Formula	Symmetry	Case	Theory	Remark	Result
monoclinic HfO$_2$	P2$_1$/c	complex formed by a substitutional Si impurity at the Hf site and a substitutional Ti impurity at the Hf site, charge +1, spin 1/2, about C1 symmetry, nucleus: Si with 5 O at 1.70 to 1.88 Å, part of the defect, 1.77 Å from the atom with the most spin	HSE06 hybrid DFT	a lower, rearranged state exists	∫(ρ↑ − ρ↓) dV over the atom's Voronoi cell -0.007 electrons; s-orbital spin population in the atom's PAW sphere -0.002 electrons; p-orbital spin population in the atom's PAW sphere -0.004 electrons; N$_d$↑ − N$_d$↓ in the atom's PAW sphere -0.001 electrons
4H-SiC	-	complex formed by a Si-on-C antisite and a substitutional vanadium impurity at the Si site, 4H polytype, charge -1, spin 1, on the quasi-cubic site of C and the quasi-cubic site of Si, about C3v symmetry, nucleus: Si with 3 Si at 2.17 to 2.18 Å and 1 V at 2.28 Å, part of the defect, 2.28 Å from the atom with the most spin	r²SCAN on HSE06 geometries	-	∫(ρ↑ − ρ↓) dV over the atom's Voronoi cell 0.013 electrons
HfZrO$_4$	Pc	complex formed by a substitutional F impurity at the O site and a substitutional Ti impurity at the Hf site, polar orthorhombic phase, Hf and Zr in alternate (001) planes, charge -1, spin 1, on the O site with 2 Hf and 1 Zr at a mean 2.11 Å, about C1 symmetry, nucleus: Hf with 7 O at 2.06 to 2.29 Å, 3.5 Å from the atom with the most spin	HSE06 hybrid DFT	-	∫(ρ↑ − ρ↓) dV over the atom's Voronoi cell 0.003 electrons; N$_d$↑ − N$_d$↓ in the atom's PAW sphere 0.003 electrons